First-principles data

| formula | symmetry | method | result |
|---|---|---|---|
| C22H36CuN6O12 | P-1, No. 2 | r2SCAN+rVV10 | average volume per atom 8.2 Å³/atom |
| YAuAl | P-62m, No. 189 | r2SCAN | Y-4d N(EF) per eV per Y atom 0.75; Au-5d N(EF) per eV per Au atom 0.075; Al-3p N(EF) per eV per Al atom 0.45 |
| ordered Sr0.25Ca0.75Pt2 | R3m, No. 160 | r2SCAN | real part of the dielectric constant at a wavelength of 633 nm -6.6; imaginary relative permittivity (2nk) at 633 nm 17 |
| Na4GaIr3S8 | R-3m, No. 166 | HSE06 | calculated band gap 2.30 eV |
| SrMgSi2 | Pnma | r2SCAN | ΔHf -0.38 eV/atom |
| BiFeOTe2 | P1 | r2SCAN | magnitude of the Fe spin magnetic moment with spin-orbit coupling 3.09 μB |
| BaPt3GeP | Cmcm, No. 63 | r2SCAN | free-carrier plasma frequency 3.21 eV; rms electron group velocity at EF 4.89 ×10⁵ m/s; bulk resistivity × electron mean free path 25.4 ×10⁻¹⁶ Ω m²; minimum plasma frequency 2.47 eV; maximum plasma energy ħω_p 3.59 eV; product of bulk resistivity and mean free path (ρ0λ) along the optimal axis 21.9 ×10⁻¹⁶ Ω m² |
| Ba2MgAl3Ge4 | P-4m2 | r2SCAN | imaginary part of the interband dielectric function at 3 eV 21; imaginary part of the interband dielectric function at 5 eV 6.0 |
| CaAg2TiS4 | I-42m, No. 121 | HSE06 | calculated minimum direct band gap 2.51 eV; calculated Eg^SOC 2.31 eV |
| Sn5GeSe6 | C2/m, No. 12 | r2SCAN+rVV10 | ΔHf -0.38 eV/atom |
| RbUH2Br8 | P-1, No. 2 | r2SCAN+rVV10 | magnetic polarization J 0.029 T |
| CaLaAgIn | F-43m, No. 216 | r2SCAN | average Bader charge of Ca 1.35 e; average Bader charge of La 1.29 e; average Bader charge of Ag -1.16 e; average Bader charge of In -1.49 e |